Computed values

Formula & Space group & Method & Theoretical band-gap energy [eV] \\
\hline
K3Au3Bi2 & I-43m & r²SCAN+rVV10 & 0.33 \\
Tl2Ag2TeS & P2_1/m & HSE06 hybrid DFT & 1.07 \\